DFT results

compound & symmetry & functional & result \\
\hline
Sc$_4$CoAu & C2/c & DFT-r2SCAN & elastic constant C$_{11}$ 124 GPa; elastic constant C$_{12}$ 63.7 GPa; elastic constant C$_{13}$ 63.0 GPa; elastic constant C$_{22}$ 121 GPa; elastic constant C$_{23}$ 49.4 GPa; elastic constant C$_{33}$ 112 GPa \\
Fe$_6$Ge$_2$Si & P$\bar{6}$2m & DFT-r2SCAN & absorption cross section per unit volume of a small sphere in water from 400 to 700 nm 16 μm²/μm³; absorption cross section per unit volume of a small sphere in water from 700 to 1350 nm 3.8 μm²/μm³ \\
Y$_2$V$_2$O$_7$ & P$\bar{1}$ & r2SCAN+U & effective density of states in the valence band at 300 K 4e+20 cm⁻³; splitting between the top valence band and the next same-spin band 0.00 eV; energy offset to the valence-band maximum of the other spin channel 2.85 eV \\
C24H30B2N2O2 & P-1 & r2SCAN+rVV10 shifted to the HSE06 gap & n (λ = 589 nm, E at 41° to c) 1.63; index of refraction at 589 nm along a principal axis tilted 47° from b 1.94; refractive index at 589 nm in a direction 30° from the a axis 2.43 \\
Tl$_5$SbS$_4$Cl$_2$ & Amm2 & r2SCAN+rVV10 & electric field gradient V$_{zz}$ at Sb -2.51 ×10²¹ V/m²; asymmetry parameter of the electric field gradient at Sb 0.36; unsigned quadrupole coupling constant (QCC) of Sb 32.9 MHz; maximum antimony nuclear quadrupole resonance (NQR) frequency 9.63 MHz; electric field gradient V$_{zz}$ at Cl -3.23 ×10²¹ V/m²; asymmetry parameter of the electric field gradient at Cl 0.19 \\
Ca$_3$Pd & Cmcm & DFT-r2SCAN & mean Bader atomic volume of calcium 23.7 Å3; mean Bader atomic volume of palladium 55.7 Å3 \\
CaAg$_8$In$_4$ & I4/mmm & DFT-r2SCAN & volume 20.5 Å³ per atom \\
Mg$_3$Pd$_2$Ga$_7$ & C2/c & DFT-r2SCAN & ħω_p 3.70 eV; √⟨v_F²⟩ 5.94 ×10⁵ m/s; ρ$_0$ × λ 23.3 ×10⁻¹⁶ Ω m²; ħω_p,min 2.93 eV; ω$_p$,max 4.06 eV; electrical resistivity times electron mean free path (ρ·λ) for transport along the best axis 20.1 ×10⁻¹⁶ Ω m² \\
NaPtF$_6$ & R$\bar{3}$ & DFT-r2SCAN & unscreened Drude plasma energy 0.29 eV; energy of the lowest-lying plasmon 0.56 eV; photon-energy span of the clear window above the plasmon 1.60 eV; α$_s$ (opaque sample) 89 %; VLT (10 nm film) 81 %; hyperbolic bandwidth 0.00 eV \\
hcp Er & - & DFT-r2SCAN & absorption cross section per unit volume of a small sphere in water from 400 to 700 nm 16 μm²/μm³; absorption cross section per unit volume of a small sphere in water from 700 to 1350 nm 5.8 μm²/μm³ \\
C$_{13}$H$_{20}$Br$_2$N$_4$Ni & P$\bar{1}$ & r2SCAN+rVV10 & mean Bader atomic volume of nitrogen 10.6 Å3; mean Bader atomic volume of hydrogen 6.4 Å3; mean Bader atomic volume of nickel 12.5 Å3; mean Bader atomic volume of carbon 9.2 Å3; mean Bader atomic volume of bromine 39.8 Å3 \\
CaNi3Ge2 & P63/mmc & DFT-r2SCAN & electric field gradient V$_{zz}$ at Ca -1.12 ×10²¹ V/m²; asymmetry parameter of the electric field gradient at Ca 0.00; unsigned quadrupole coupling constant (QCC) of Ca 1.11 MHz; maximum calcium nuclear quadrupole resonance (NQR) frequency 0.238 MHz; electric field gradient V$_{zz}$ at Ge 3.38 ×10²¹ V/m²; asymmetry parameter of the electric field gradient at Ge 0.00 \\
Nd2SnS5 & Pbam & DFT-r2SCAN & nearest-neighbour Sn–S distance 2.58 Å; nearest-neighbour Nd–S distance 2.80 Å \\
NaCeIn$_2$Cl$_6$ & C2/m & r2SCAN+U & electron DOS effective mass 22 m0; effective density of states for electrons at T = 300 K 2.6e+21 cm⁻³; splitting between the lowest CB and the next like-spin CB 0.00 eV; exchange splitting between the conduction band minima of the two spin channels 0.36 eV; m*$_{DOS}$,h 20 m0; effective density of states in the valence band at 300 K 2.2e+21 cm⁻³ \\
MnCo$_4$Al$_3$ & Pmmm & DFT-r2SCAN & D(E$_F$) 0.33 per eV per atom \\
Na$_5$Cm$_4$Si$_4$O$_{16}$F & I$\bar{4}$ & DFT-r2SCAN & nearest-neighbour Si–O distance 1.62 Å; Cm–O nearest-neighbor distance 2.34 Å; nearest-neighbour Na–O distance 2.43 Å; Cm–F nearest-neighbor distance 2.59 Å \\